Calculated properties

1. AcCuTeO6 (P312, #149): N12-SX net magnetic moment 0.22 μB/atom